Formula; System; Functional; Remark; Result
In-Ga-Zn oxide (amorphous, 1:2:1 metal atomic ratio); Ga atom (bonded to 4 O at 1.84 to 1.87 Å) (the lower in coupling of 2 such), undefected host, quenched structure no. 7; r2SCAN with semicore states; "such values missed their lab check; a learned potential made the glass; the sign means little, as η is near 1"; quadrupole coupling C_Q of ⁷¹Ga 10.7 MHz
vacancy-compensated Al-doped Hf0.5Zr0.5O2 in the antipolar Pbca structure, 12.5% Al on cation sites, 3.12% V_O on O sites; epitaxially strained to the (001) plane of the polar phase at -2% biaxial strain, in its own lowest-energy orientation, single Hf14Zr14Al4O62 SQS; HSE06 on r2SCAN+rVV10 geometries; not checked against measurements; computed band gap (counting any defect levels) 5.28 eV
hydroxylated monoclinic ZrO2(-111), with 4.5 bridging OH per nm²; "surface O atom (bonded to Zr, and to Zr of the adsorbate; 0.6 Å above the adsorbate-free surface's top heavy atom) beside the adsorbed product of the step O-H* + O-Zr(NMe2)3* → (O)2Zr(NMe2)2* + HNMe2 (earlier: Zr(NMe2)4 binds at O-H and loses NMe2 as HNMe2), coverage 0.75 per nm²"; r2SCAN ΔSCF on r2SCAN+rVV10 geometries; "its lab check passed, but had no case like this; the product may have lower forms"; "core-level O 1s binding energy (from the vacuum level of the adsorbate-free surface, calibrated to one measured line) 533.62 eV; core-level O 1s binding-energy shift (relative to the substrate's own line) -1.04 eV; initial-state part of the O 1s shift (relative to the substrate's own line) -1.03 eV; final-state (screening) part of the O 1s shift (relative to the substrate's own line) -0.01 eV"
α-quartz silica; B atom occupying a Si lattice site neighboring a S atom occupying an O lattice site (BSi–SO), charge +2, spin 1/2, about C1 symmetry, nucleus: B with 3 O at 1.32 to 1.52 Å, part of the defect, 3.53 Å from the atom with the most spin; r2SCAN on HSE06 geometries; in a test radical the isotropic part was over 25% off the all-electron value; "isotropic ¹¹B hyperfine coupling a -0.83 MHz; axial ¹¹B hyperfine coupling b (A∥ = a + 2b) 0.60 MHz"